Calculated properties

compound; symmetry; system; method; energy of formation [eV]
VMo2; I4/mmm; neutral Mo vacancy, 27-atom cell, Mo-rich; r2SCAN; 4.13
MgCd2Zn5O8; Pm; neutral O vacancy (site 2 of 8), 32-atom cell, from the pure elements; SevenNet-l3i5 (machine-learned potential); 3.99